{"formula": "diffusion of the Al self-interstitial along the coincidence interface of Al-terminated θ-CuAl2(001) with two sheets of graphene", "case": "matched at 3:20 surface cells, rotated by 15°, graphene strained by 3.5% and -0.4%", "xc": "r2SCAN+rVV10", "remark": "the same calculation in r2SCAN missed its lab check; an idealized interface; the defect's lowest form includes an antisite, and might come apart", "migration barrier in the easiest direction minus the bulk's [eV]": -0.59, "migration barrier in the easiest direction minus the bulk's, plus the segregation energy [eV]": -1.11}